Simulation summary

Crystal & Symmetry & Method & Real part ε$_1$ of the complex permittivity for 633 nm light & Dielectric loss factor ε″ at 633 nm wavelength \\
\hline
NbWSeS$_3$ & Pm & r²SCAN+rVV10 & 12 & 0.89 \\